r2SCAN meta-GGA gives ScCu2AlO4 (#164) (remark: doubtful) a mh* (harmonic average over directions) of 2.425 m_e.

GGA-PBEsol gives GaAl2NP2 (Imm2) a mh* (harmonic average over directions) of 0.518 m_e, a Voigt–Reuss–Hill shear modulus of 57.40 GPa, a modulus of elasticity (Hill average) of 145.7 GPa, a VRH Poisson's ratio of 0.270 and an empirical Vickers hardness estimate of 8.667 GPa.